| Formula | Symmetry | Theory | Energy above hull [meV/atom] | Cohesive energy [eV/atom] | Density [g/cm³] |
|---|---|---|---|---|---|
| RbLiGd2S4 | Cmcm | r2SCAN | 0.0 | 4.87 | 4.52 |